Calculated properties

crystal, space group, system, theory, result
Y2Sc2GaN5, R3m, -2% biaxial strain in the (0001) plane, PBEsol, energy relative to the unstrained structure 13.63 meV atom⁻¹; mean biaxial stress (tension positive) -9.165 GPa
orthorhombic tridymite (SiO2), "C222_1, orthorhombic", "uniaxial [100] strain of +1.5%, laterally clamped", PBE+D3(BJ), energy relative to the unstrained structure 0.382 meV atom⁻¹; applied uniaxial stress (σ > 0 for tension) 0.963 GPa